Calculated properties

* Sc2O3(110) with a Pd(111) overlayer: r2SCAN+rVV10 separation between the metal and substrate slabs 1.96 angstrom
* corundum-type Al2O3(11−20) with a TiAl(101) overlayer: r2SCAN+rVV10 separation between the metal and substrate slabs 1.66 angstrom
* Sr-terminated SrHfO3(101) with a TiN(001) overlayer: r2SCAN+rVV10 separation between the metal and substrate slabs 2.31 angstrom
* Sc2O3(110) with a Ti(0001) overlayer: r2SCAN+rVV10 separation between the metal and substrate slabs 1.36 angstrom
* BaWO4(001) with a Ta(110) overlayer: r2SCAN+rVV10 separation between the metal and substrate slabs 1.59 angstrom
* SrF2(111) with an Y(0001) overlayer: r2SCAN+rVV10 separation between the metal and substrate slabs 2.37 angstrom
* KMgF3(110) with a Pd(111) overlayer: r2SCAN+rVV10 separation between the metal and substrate slabs 2.19 angstrom
* Ta3N5(110) with an Ag(001) overlayer: r2SCAN+rVV10 separation between the metal and substrate slabs 2.01 angstrom